According to HSE06, H_i in a-InGaZnO₄ (quench rate 3 K/ps) (mean over 3 sites with 1×In + 2×Zn around each) (remark: a learned potential made the glass; not checked against measurements; in r2SCAN it would probably ionise first at some sites) has a lowest single-hop barrier (charge -1, H moves among the metals) of 0.72 eV.